DFT results

MACE-MPA-0 (machine-learned potential) gives the (110) surface of ScHfRuCo (F-43m) (6.7 Å film) a surface energy of 1.86 J/m².
MACE-MPA-0 (machine-learned potential) gives the (100) surface of NiSi (Pmmn) (5.9 Å film) (remark: doubtful) a surface energy of 1.67 J/m².
WC predicts that the (010) surface of Y2PdAuAl4 (Amm2) (10.9 Å film) (remark: doubtful: it includes the strain energy of another functional's geometry) has a surface energy of 1.65 J/m².
rev-vdW-DF2 gives the (11-20) surface of Hf4C2AsSe (P-6m2) (8.5 Å film) (remark: doubtful: it includes the strain energy of another functional's geometry) a surface energy of 2.40 J/m².
r²SCAN+D3(BJ)+SOC predicts that the (010) surface of SnBiSe3 (P21/m) (4.0 Å film) (remark: doubtful: it includes the strain energy of another functional's geometry) has a surface energy of 0.35 J/m².
r2SCAN meta-GGA predicts that the (10-10) surface of Y3NiCu2Al3 (P-62m) (6.0 Å film) has a surface energy of 1.48 J/m².
DFT-LDA predicts that the (001) surface of La3PSe2 (Immm) (12.8 Å film) (remark: doubtful: it includes the strain energy of another functional's geometry) has a surface energy of 0.92 J/m².
PET-OMat-S (machine-learned potential) gives the (110) surface of Ba3Ga4Si2 (C2/m) (8.1 Å film) a surface energy of 0.65 J/m².